Within DFT-PBE, Na<sub>3</sub>Cl<sub>2</sub>Br (space group I4/mmm) (+2% equibiaxial strain in (110)) is found to have a total energy per atom referenced to zero strain of 2.149 meV/atom and a mean biaxial stress (tension positive) of 0.844 GPa.